Computed values

DFT-HSE06 run on TlHF₂ (space group I4/mcm, #140), (100) surface plane, 14.6 Å thick film finished: EA = 2.83 eV
HISS run on FeSrO₆I (space group P312, #149), (112̄0) surface plane, 5.2 Å thick film (remark: not the ground state) finished: EA = 5.09 eV
vdW-DF2 run on HfPbO₃ (space group R3̄, #148), (112̄0) surface plane, 8.5 Å thick film finished: EA = 3.27 eV
DFT-PBEsol run on RhAsTe (space group Pca2₁, #29), (010) surface plane, 12.3 Å thick film finished: EA = 4.65 eV
DFT (LDA) run on CdGeO₃ (space group C2/c, #15), (001) surface plane, 7.9 Å thick film finished: EA = 5.89 eV
r²SCAN+rVV10 run on CoTeI (space group C2/m), sheet, 3 layers finished: EA = 4.37 eV
DFT-PBEsol run on Sr3SSe2 (space group Immm), (010) surface, 9.2 Å film finished: EA = 2.29 eV
optB86b-vdW run on Sb₂Te₅ (space group C2/m, #12), 2D slab, 2-layer slab finished: EA = 4.55 eV